| compound | symmetry | system | functional | remark | effective mass of electrons [m_0] |
|---|---|---|---|---|---|
| polar orthorhombic HfO2 | Pca2_1 | -1% uniaxial strain along [100] | DFT-PBEsol | - | 2.12 |
| ordered Hf0.75Zr0.25O2 | P1 | +3% shear strain between [010] and [001] | DFT-r2SCAN | - | 1.49 |
| TiSi3O8 | P3m1 | on the lattice of GeSi3O8 | DFT-PBEsol | doubtful | 4.18 |
| BaSnHf2O6 | P4/mmm | - | rev-vdW-DF2 | - | 0.65 |
| SrAl6HfO12 | C2 | -0.75% biaxial strain in the (001) plane | DFT-PBE | - | 0.62 |
| Na3SbS4 | I-43m | - | DFT-r2SCAN | - | 0.86 |
| AlB5P6 | P-6m2 | - | PBE+D3(BJ) | - | 0.30 |
| Cd5MgS5Se | P31m | - | DFT-r2SCAN | - | 0.18 |
| SnS2 | I4/m | -0.75% uniaxial strain along [001] | DFT-PBEsol | - | 0.16 |
| alpha-cristobalite-like CO2 | P41212 | - | DFT (LDA) | - | 0.85 |
| ordered Sc0.5Al0.5N | Cm | -0.5% biaxial strain in the (010) plane | DFT-PBE | - | 0.81 |
| Ba2NiB6O12 | R-3 | - | DFT-PBE | doubtful | 5.39 |
| ordered ZnS0.5Te0.5 | R3m | -0.8% biaxial strain in the (0001) plane | DFT-PBEsol | doubtful: the gap is so narrow that the bands may be inverted | 0.10 |
| MgCd3Zn3O7 | Cm | -1.6% uniaxial strain along [001] | revPBE+D3 | - | 0.13 |
| In3Ga3P4As2 | Cm | - | DFT-PBE | doubtful: the gap is so narrow that the bands may be inverted | 0.03 |
| Ti2Si3C5 | R3m | -1.2% biaxial strain in the (0001) plane | rSCAN | doubtful | 0.75 |
| Pb3Ti2SnO9 | Pm | -2% biaxial strain in the (001) plane | DFT-PBEsol | doubtful | 2.41 |
| HfSiO4 | P-3m1 | - | DFT-PBEsol | - | 0.93 |
| Ba2LaNbO6 | C2/m | -1.5% biaxial strain in the (010) plane | AM05 | - | 0.75 |
| CsTlCl3 | Fm-3m | +1% uniaxial strain along [111] | DFT-PBE | doubtful | 0.31 |
| NaSbF6 | Fm-3m | - | rev-vdW-DF2 | - | 0.91 |
| B6N5P | R3 | - | GFN1-xTB (tight binding) | doubtful | 3.25 |
| ordered Hf0.25Zr0.75O2 | P-4m2 | +1.8% shear strain between [110] and [001] | DFT-PBEsol | - | 0.82 |
| GaB2AsSb2 | Imm2 | - | WC | - | 0.30 |
| CsScI4 | Cmmm | - | DFT-r2SCAN | doubtful | 1.40 |
| β-CrPO4 | Cmcm | - | DFT-PBEsol | not the ground state | 1.03 |
| RbKTa2O6 | Amm2 | - | DFT-PBEsol | - | 0.39 |
| ordered GaP0.625As0.375 | Pm | - | r2SCAN+rVV10 | - | 0.17 |
| WMo3Se3Te5 | P3m1 | +3.38% shear strain between [1-100] and [0001] | rev-vdW-DF2 | - | 0.46 |
| InGa2AlO6 | R3 | - | DFT-r2SCAN | - | 0.27 |
| Li2GeTeO6 | R3 | -1% biaxial strain in the (0001) plane | PBE+D3(BJ) | - | 0.52 |
| BaNiF4 | Cmc2_1 | -0.75% uniaxial strain along [100] | DFT-PBEsol | doubtful | 1.66 |